First-principles data

Zn$_{2}$Ni$_{3}$Tm$_{6}$ (I4/mmm), hydrogen at an interstitial site (H$_\text{i}$) by r2SCAN (remark: 4f moments left out) => binding energy E$_{b}$ of one inserted H atom 1.07 eV, change in cell volume induced by one extra hydrogen atom 0.9 Å^3, change in total cell magnetisation on addition of one hydrogen atom 0.00 μB
Ni$_{2}$AcB$_{2}$ (I4/mmm) by PBEsol => total magnetic moment per atom 0.00 μ_B/atom
Cu$_{4}$ThLi (221) (Cmmm) by r2SCAN => E$_{vac}$ − E$_{F}$ 3.51 eV
Ca3BeV12O32 (P1) by HSE06 => V/N 13.4 Å³/atom
Y$_{2}$Ca$_{2}$Te$_{5}$ (P$\bar{3}$m1) by DD-RSH-CAM with spin-orbit coupling => calculated bandgap difference (lowest direct − fundamental, DD-RSH-CAM) 0.76 eV
Zr$_{2}$Cu$_{3}$NaO$_{6}$ (P6$_{3}$/mcm) by r2SCAN => V/N 13.8 Å³/atom
TeO2 (Ia-3), carriers: electrons by HSE06 => effective mass m* of electrons along the axis of smallest mass from the HSE06 hybrid functional 0.42 m₀, HSE06 electron effective mass along the heaviest direction 0.42 m₀, assured m*$_{DOS}$,e (HSE06) 0.40 m₀, electron complexity factor (HSE06) 0.9, assured electron complexity factor (HSE06) 0.9, smallest HSE06-calculated vertical energy difference between the electron band and the next band near the CB edge 1 eV
AlZn$_{3}$NaS$_{5}$ (P2$_{1}$2$_{1}$2$_{1}$) by HSE06 => calculated E$_{g}$ 3.84 eV
AgTmS$_{2}$ (P$\bar{4}$2$_{1}$m) by r2SCAN (remark: 4f levels left out) => calculated E$_{g}$ 1.69 eV
KBa2Ta2VO9 (P-3m1) by r2SCAN => formation energy per atom -3.10 eV atom⁻¹
TaTiLaO$_{6}$ (10$\bar{1}$1) (P$\bar{3}$1m) by r2SCAN => surface energy 1.05 J m-2
Gd$_{8}$PbO$_{13}$ (P2$_{1}$/m) by r2SCAN => volumetric mass density 8.42 g/cm³, cohesion energy 6.71 eV atom⁻¹
Cu$_{17}$IrP$_{9}$ (I$\bar{4}$m2) by r2SCAN => total magnetic moment per atom 0.00 μ_B/atom
Al$_{2}$Te$_{3}$ (aluminum telluride) (Cmc2$_{1}$), (110) face by r2SCAN => surface energy 0.27 J m-2
Ni$_{2}$KP$_{4}$ (I4/mmm) by r2SCAN => formation energy per atom -0.48 eV atom⁻¹
SnPb$_{2}$Ca$_{3}$Te$_{6}$ (C2/m), hydrogen at an interstitial site (H$_\text{i}$) by the study of a defect (r2SCAN+rVV10, against HSE06's band edges) => mid-gap defect formation energy in the most favourable chemical-potential limit 1.64 eV